Sb-substituted m-phase ZrO2 (P21/c) with a Sb cation fraction of 12.5% and a compensating O-vacancy fraction of 3.12% (σ = 0, single SQS configuration, Zr28Sb4O62) was studied in r2SCAN+rVV10, where its theoretical density equals 5.833 g/cm^3 and its effective polar phonon frequency equals 319 cm-1.
Within PBEsol ΔSCF on r2SCAN+rVV10 geometries, a surface Ni atom (bonded to 4 Si, and to Se of the adsorbate; 0.2 Å above the adsorbate-free surface's top heavy atom) beside intact adsorbed H2Se on bare Pnma-NiSi(010) (shortest cell edge along b) (at a coverage of 0.89/nm²) (remark: its lab check passed, but had no case like this; the thin slab distorts; the surface is metastable, as it has a lower form; its calibration, in a metal, may not carry over; at best metastable, as a reacted form is lower) is found to have a Ni 2p3/2 binding energy (referenced to the Fermi level, calibrated to one measured line) of 853.00 eV.
Substitutional Er on the Ga site (Er_Ga) in rhombohedral indium gallium zinc oxide [R3m, No. 160] (ordered structure, neutral defects at 1 × 10²⁰ cm⁻³, 300 K, RTA) was studied in HSE06 (partly with r2SCAN force constants) + T-matrix and Boltzmann transport (remark: the same calculation in r2SCAN missed its lab check; the real, disordered material conducts heat much less well), where its frequency below which phonons carry 50% of the heat equals 1.5 THz and its cutoff phonon mean free path for 50% accumulation of κ_lat equals 230 nm.
Within RPBE//rev-vdW-DF2, the bond scission of adsorbed CH3C(CH2)CH3 that gives CH3C(CH2)CH2* and H* on copper (111) is found to have a transition-state energy referenced to the vapor-phase reactant of 1.69 eV.
Within RPBE//r2SCAN+rVV10, the reaction O-H* + O-Hf(NEtMe)3* → (O)2Hf(NEtMe)2* + HNEtMe (later ligand exchange; following O-H* + Hf(NEtMe)4 → O-Hf(NEtMe)3* + HNEtMe; the grafted Hf is bonded to one O and one OH of the surface) on hydroxylated hexagonal La2O3(0001) surface with 10.0 OH/nm² (1.20 nm² surface cell) (remark: r2SCAN+rVV10 missed its lab check on barriers) is found to have an energy barrier of 0.47 eV, a reverse reaction barrier relative to the adsorbed product state of 0.82 eV and an overall energy barrier including desorption (largest rise from any state to a later one) of 0.47 eV.
an isolated pair of neutral Ca and Hf atoms (lowest electronic state found, relative to the separate atoms) was studied in scalar-relativistic MP2 (remark: not checked against measurements; lacks spin-orbit coupling, which matters here), where its E_int at R = 1.6 Å equals 12.57 eV, its E_int at R = 1.8 Å equals 6.350 eV, its E_int at R = 2 Å equals 3.749 eV, its E_int at R = 2.2 Å equals 2.029 eV, its E_int at R = 2.4 Å equals 1.025 eV and its E_int at R = 2.6 Å equals 0.634 eV.
the reaction Hf(N(CH3)2)(NH3)* → Hf(NH3)* + N(CH3)2* on Hf/N-terminated HfN(100) was studied in RPBE//rev-vdW-DF2 (remark: this method puts whole depositions too far uphill; the program warned about an electronic state), where its reaction energy with each species adsorbed separately equals 0.62 eV.
Substitutional F on the As site (F_As) in gallium arsenide (charge +1, spin 1/2, about Cs symmetry, nucleus: F with 2 Ga at 2.04 to 2.05 Å, part of the defect, 3.13 Å from the atom with the most spin) was studied in r2SCAN on HSE06 geometries (remark: this charge is never the stable one), where its ∫(ρ↑ − ρ↓) dV over the atom's Voronoi cell equals 0.075 electrons.
Within HSE06 hybrid DFT, wurtzite Al0.75Sc0.25N with P on 8.33% of the anion sites (stress-free, one quasi-random Al36Sc12P4N44 cell, single domain) (remark: not checked against measurements) is found to have an elastic tensor component C11 of 311 GPa, an elastic tensor component C12 of 148 GPa, an elastic tensor component C13 of 111 GPa, an elastic tensor component C33 of 246 GPa and an elastic tensor component C44 of 99 GPa.
Within ωB97M-V//ωB97X-D3(BJ), the gas-phase dissociation CrOF2⁺ → CrF2 + O⁺ (remark: not checked against measurements) is found to have a dissociation energy (T = 0 K) of 7.01 eV.
The reaction Si-O + HF → Si-F + H-O of one molecule with one Si-O bond in organosilicate glass (SiCOH) with one methyl group to three Si (modelled as Si30C10O55H30) (at one 1.6 Å bond picked as typical, with the attacked Si bonded to 4 O, and the leaving O to 2 Si at an angle of 164° to the bond) was studied in transition-state theory on r2SCAN+rVV10 (remark: not checked against measurements; the glass is a bond-switching model; the highest of 2 saddles; a higher saddle may lie on the way; no tunnelling or back reaction), where its common logarithm of the preexponential factor A in s⁻¹ (T = 900 °C, zero-point contribution included) equals 12.0.
gaseous RuHF (name: fluorohydridoruthenium) was studied in CCSD(T)//ωB97X-D3(BJ) (remark: not checked against measurements; a ground state's spin is unsure), where its vertical ionization energy equals 10.03 eV, its adiabatic ionization energy (AIE) equals 8.98 eV, its EA_v equals 1.80 eV and its adiabatic electron affinity (AEA) equals 1.91 eV.